DFT results

[G0W0 from r2SCAN] BaBiO2I (Cmcm): calculated excess of the least direct gap over the band gap by G0W0, before the exciton = 0.26 eV
[DFT (r2SCAN)] LiCo3S4 (I-42m): largest atomic moment = 2.24 μB, size of the spin polarisation at Fermi level = 95 %, lead of parallel spins over the best other order = -148 meV per magnetic atom
[DFT (r2SCAN)] NdCuSe2 (P2_1/c): density = 6.75 g/cm³, energy above competing phases = -12 meV/atom
[DFT (r2SCAN)] Ti3O (Cmmm): calculated band gap = 0.0 eV
[DFT (PBE)] KAuSe (Cmcm): calculated least direct gap = 2.00 eV
[r2SCAN+rVV10] NaCo2InSe4 (P-3m1): largest atomic moment = 2.30 μB, magnetisation = 0.00 T, lead of parallel spins over the best other order = -119 meV per magnetic atom
[HSEsol] Na2TiN2 (I-42d): volume = 13 Å³/atom
[hybrid DFT (HSE06)] Li2AuSCl (Pnma): calculated band gap = 3.5 eV
[r2SCANh] KCuSe (P6_3/mmc): calculated band gap = 1.3 eV
[DFT (PBE)] NaC (I4_1/acd): density = 1.60 g/cm³, cohesive energy = 4.25 eV/atom [experiment: density 1.575 g/cm³ (288 K)]
[r2SCAN linear response, mean field] CuMnWS4 (P-42c), transition: Néel: mean-field Néel temperature by linear response = 489 K
[DFT (r2SCAN)] AuCl (I41/amd): magnetic moment = 0.0 μB/atom